First-principles data

r2SCAN+rVV10//rev-vdW-DF2 run on reaction Ti(NH2)Cp2* → TiCp2(NH)* + H* on N/Ti-terminated TiN(100) (remark: this method puts whole depositions too far uphill) finished: reaction energy (each species adsorbed separately) = 0.34 eV
r2SCAN+rVV10 run on a free-standing (010) film of 6 cation layers cut from polar orthorhombic (Pca21) HfO2, polar axis c, 2×1 cell, bare, doped with 2 La for Hf and 1 O vacancy per 53 Å² cell, dopants in the outermost cation layer at the face with the higher vacuum level before doping (remark: not checked against measurements; includes a lasting rearrangement of the host) finished: mean effective coordination number of La = 5.45, mean bond length of La = 2.421 Å, mean Bader charge of La = 2.16 e, shortest distance from La to La = 4.63 Å, shortest distance from La to O vacancy = 1.54 Å, mean change in the bond vectors far from the dopants = 0.01 Å